First-principles data

1. one adsorbed zirconium atom at a step with a triangular microfacet (B type) on the (111) surface of rhodium: transition-state theory on PBEsol (remark: the same calculation in r2SCAN+rVV10 missed its lab check on barriers) rate constant k(25 °C) per path for terrace hops 2.5e+07 s⁻¹, rate constant k(100 °C) per path for terrace hops 2.5e+08 s⁻¹, rate constant k(250 °C) per path for terrace hops 3.4e+09 s⁻¹, rate constant k(400 °C) per path for terrace hops 1.4e+10 s⁻¹
2. single zinc adatom at a close-packed step of Cu(100): transition-state theory on PBEsol with r2SCAN+rVV10's prefactor (remark: the same calculation in r2SCAN+rVV10 missed its lab check on barriers) rate constant k(25 °C) per path for terrace hops 430000 s⁻¹, rate constant k(100 °C) per path for terrace hops 1.1e+07 s⁻¹, rate constant k(250 °C) per path for terrace hops 4.3e+08 s⁻¹, rate constant k(400 °C) per path for terrace hops 3.3e+09 s⁻¹